Simulation summary

## TiHfCN (P4/mmm), +2.25% biaxial strain in the (001) plane
MACE-MPA-0 (machine-learned potential) results
energy relative to the unstrained cell: 21.57 meV/atom
mean in-plane stress, positive in tension: 13.25 GPa